Simulation summary

When xifengite (Fe₅Si₃) is calculated with r2SCAN+rVV10, the elongation of the equilibrium shape is 1, the flatness of the equilibrium shape is 1.177, the share of the equilibrium shape on its main form of face is 36 %, the mean surface energy of the equilibrium shape is 2.28 J/m², the formation energy of a 5 nm particle is -0.057 eV per atom and the sphericity of the equilibrium shape is 0.96.

We ran r2SCAN meta-GGA on AuCaGe (Pnma, #62) and found that its elongation of the equilibrium shape is 1.14, its flatness of the equilibrium shape is 1.218, its share of the equilibrium shape on its main form of face is 37 %, its mean surface energy of the equilibrium shape is 0.88 J/m², its formation energy of a 5 nm particle is -0.638 eV per atom and its sphericity of the equilibrium shape is 0.93.

We ran r2SCAN+rVV10 on Ba₃Li₄Sn₈ (C2/m, #12) and found that its elongation of the equilibrium shape is 1.03, its flatness of the equilibrium shape is 1.233, its share of the equilibrium shape on its main form of face is 27 %, its mean surface energy of the equilibrium shape is 0.64 J/m², its formation energy of a 5 nm particle is -0.469 eV per atom and its sphericity of the equilibrium shape is 0.92.

We ran r2SCAN meta-GGA on CuLa₅Ni₄O₂₀Sr₅ (P1, #1) and found that its elongation of the equilibrium shape is 1.01, its flatness of the equilibrium shape is 1.337, its share of the equilibrium shape on its main form of face is 36 %, its mean surface energy of the equilibrium shape is 1.13 J/m², its formation energy of a 5 nm particle is -2.507 eV per atom and its sphericity of the equilibrium shape is 0.89.

We ran r2SCAN meta-GGA on triple perovskite Ba₃CoNb₂O₉ and found that its elongation of the equilibrium shape is 1, its flatness of the equilibrium shape is 1.11, its share of the equilibrium shape on its main form of face is 39 %, its mean surface energy of the equilibrium shape is 0.993 J/m², its formation energy of a 5 nm particle is -2.851 eV per atom and its sphericity of the equilibrium shape is 0.96.

When CrIr₃ (Pm3̄m, #221) is calculated with r2SCAN meta-GGA, the elongation of the equilibrium shape is 1, the flatness of the equilibrium shape is 1, the share of the equilibrium shape on its main form of face is 55 %, the mean surface energy of the equilibrium shape is 2.84 J/m², the formation energy of a 5 nm particle is 0.063 eV per atom and the sphericity of the equilibrium shape is 0.94.

We ran r2SCAN+rVV10 on stannite-type Ag₂S₄SnZn and found that its elongation of the equilibrium shape is 1, its flatness of the equilibrium shape is 1.15, its share of the equilibrium shape on its main form of face is 19 %, its mean surface energy of the equilibrium shape is 0.611 J/m², its formation energy of a 5 nm particle is -0.359 eV per atom and its sphericity of the equilibrium shape is 0.96.

We ran r2SCAN meta-GGA on BO₄Ta (I4₁/amd, #141) and found that its elongation of the equilibrium shape is 1, its flatness of the equilibrium shape is 1.58, its mean surface energy of the equilibrium shape is 1.05 J/m², its formation energy of a 5 nm particle is -2.848 eV per atom and its sphericity of the equilibrium shape is 0.84.

When InN₂Y₃ (P6₃/mmc, #194) is calculated with r2SCAN+rVV10, the elongation of the equilibrium shape is 1.31, the flatness of the equilibrium shape is 1, the share of the equilibrium shape on its main form of face is 41 %, the mean surface energy of the equilibrium shape is 1.44 J/m², the formation energy of a 5 nm particle is -1.306 eV per atom and the sphericity of the equilibrium shape is 0.93.

We ran r2SCAN meta-GGA on spinel Mg₂O₄Si (remark: with most of the surface rearranged) and found that its elongation of the equilibrium shape is 1, its flatness of the equilibrium shape is 1, its share of the equilibrium shape on its main form of face is 61 %, its mean surface energy of the equilibrium shape is 1.75 J/m², its formation energy of a 5 nm particle is -2.911 eV per atom and its sphericity of the equilibrium shape is 0.962.

When N₄O₃Si₃Y₂ (P4̄2₁m, #113) is calculated with r2SCAN meta-GGA, the elongation of the equilibrium shape is 1, the flatness of the equilibrium shape is 1.25, the share of the equilibrium shape on its main form of face is 43 %, the mean surface energy of the equilibrium shape is 1.84 J/m², the formation energy of a 5 nm particle is -2.163 eV per atom and the sphericity of the equilibrium shape is 0.94.

When Sc₇Si₂Te₂ (Imm2, #44) is calculated with r2SCAN meta-GGA, the elongation of the equilibrium shape is 1.29, the flatness of the equilibrium shape is 1.108, the share of the equilibrium shape on its main form of face is 28 %, the mean surface energy of the equilibrium shape is 0.98 J/m², the formation energy of a 5 nm particle is -0.693 eV per atom and the sphericity of the equilibrium shape is 0.94.

When FeSn2 (I4/mcm) is calculated with r2SCAN meta-GGA, the elongation of the equilibrium shape is 1, the flatness of the equilibrium shape is 1.13, the mean surface energy of the equilibrium shape is 0.771 J/m², the formation energy of a 5 nm particle is 0.245 eV per atom and the sphericity of the equilibrium shape is 0.92.

When Ga₄NiZn (I4/mcm, #140) is calculated with r2SCAN+rVV10, the elongation of the equilibrium shape is 1.03, the flatness of the equilibrium shape is 1, the share of the equilibrium shape on its main form of face is 25 %, the mean surface energy of the equilibrium shape is 1.14 J/m², the formation energy of a 5 nm particle is -0.030 eV per atom and the sphericity of the equilibrium shape is 0.97.

We ran r2SCAN+rVV10 on Ge₃Sc₄ (I4̄3d, #220) and found that its elongation of the equilibrium shape is 1, its flatness of the equilibrium shape is 1, its mean surface energy of the equilibrium shape is 1.639 J/m², its formation energy of a 5 nm particle is -0.699 eV per atom and its sphericity of the equilibrium shape is 0.98.

We ran r2SCAN meta-GGA on CSeTi₂ (P6₃/mmc, #194) and found that its elongation of the equilibrium shape is 1, its flatness of the equilibrium shape is 1.124, its share of the equilibrium shape on its main form of face is 42 %, its mean surface energy of the equilibrium shape is 1.52 J/m², its formation energy of a 5 nm particle is -1.055 eV per atom and its sphericity of the equilibrium shape is 0.92.

We ran r2SCAN meta-GGA on α-AlLiO₂ (R3̄m, #166) and found that its elongation of the equilibrium shape is 1, its flatness of the equilibrium shape is 1.09, its share of the equilibrium shape on its main form of face is 86 %, its mean surface energy of the equilibrium shape is 1.14 J/m², its formation energy of a 5 nm particle is -2.886 eV per atom and its sphericity of the equilibrium shape is 0.835.

We ran r2SCAN meta-GGA on GeHoTi (P4/nmm, #129) and found that its elongation of the equilibrium shape is 1, its flatness of the equilibrium shape is 1.63, its share of the equilibrium shape on its main form of face is 49.3 %, its mean surface energy of the equilibrium shape is 1.22 J/m², its formation energy of a 5 nm particle is -0.596 eV per atom and its sphericity of the equilibrium shape is 0.87.

When Ga₆O₁₄Sr₅ (P2₁/c, #14) is calculated with r2SCAN+rVV10, the elongation of the equilibrium shape is 1.07, the flatness of the equilibrium shape is 1.045, the share of the equilibrium shape on its main form of face is 24 %, the mean surface energy of the equilibrium shape is 1.20 J/m², the formation energy of a 5 nm particle is -2.473 eV per atom and the sphericity of the equilibrium shape is 0.95.

We ran r2SCAN+rVV10 on AgAsIn₂Se₂ (I4̄m2, #119) and found that its elongation of the equilibrium shape is 1, its flatness of the equilibrium shape is 1.77, its share of the equilibrium shape on its main form of face is 36 %, its mean surface energy of the equilibrium shape is 0.48 J/m², its formation energy of a 5 nm particle is -0.329 eV per atom and its sphericity of the equilibrium shape is 0.875.

We ran r2SCAN meta-GGA on GeHfLi (P4/nmm, #129) and found that its elongation of the equilibrium shape is 1, its flatness of the equilibrium shape is 1.05, its share of the equilibrium shape on its main form of face is 44.9 %, its mean surface energy of the equilibrium shape is 1.14 J/m², its formation energy of a 5 nm particle is -0.419 eV per atom and its sphericity of the equilibrium shape is 0.90.

We ran r2SCAN+rVV10 on ordered EuMg₀.₅Zn₀.₅ (P4/mmm, #123) and found that its elongation of the equilibrium shape is 1, its flatness of the equilibrium shape is 1.07, its share of the equilibrium shape on its main form of face is 29 %, its mean surface energy of the equilibrium shape is 0.875 J/m², its formation energy of a 5 nm particle is -0.012 eV per atom and its sphericity of the equilibrium shape is 0.96.

When AsHfTa (Pnma, #62) is calculated with r2SCAN meta-GGA, the elongation of the equilibrium shape is 1.01, the flatness of the equilibrium shape is 1.011, the share of the equilibrium shape on its main form of face is 32 %, the mean surface energy of the equilibrium shape is 1.90 J/m², the formation energy of a 5 nm particle is -0.524 eV per atom and the sphericity of the equilibrium shape is 0.94.

When BeCu₂S₄Si (I4̄2m, #121) is calculated with r2SCAN+rVV10, the elongation of the equilibrium shape is 1, the flatness of the equilibrium shape is 1.01, the share of the equilibrium shape on its main form of face is 37 %, the mean surface energy of the equilibrium shape is 0.783 J/m², the formation energy of a 5 nm particle is -0.609 eV per atom and the sphericity of the equilibrium shape is 0.95.